Calculated properties

r2SCAN predicts that a (11-24) slab of RbCuS in #194 has a surface energy of 0.28 J/m².

r2SCAN gives a (01-12) slab of Ga2(CN2)3 in #167 a surface energy of 0.41 J/m².